* NaLi3I4 (Pm-3m): PBE+D3 isotropic aggregate VS 1.931 km/s, elastic Debye temperature θD 209.1 K